Calculated properties

Si vacancy on the Mo/Si-terminated (103) surface of C11b MoSi2, unreconstructed surface
functional: r²SCAN + transition-state theory with r²SCAN vibrations
remark: this method missed its lab check on pure metals' adatoms; may include the magnetism of the slab's underside; uses lower magnetic states in which it wasn't relaxed; this ideal face wouldn't be stable in equilibrium; may not be converged with the cell's size
common logarithm of the surface mass-transport product δD (cm³/s) across [010] in stoichiometric material at 100 °C: -51.4
common logarithm of the surface mass-transport product δD (cm³/s) across [010] in stoichiometric material at 300 °C: -36.6
common logarithm of the surface mass-transport product δD (cm³/s) across [010] in stoichiometric material at 400 °C: -32.5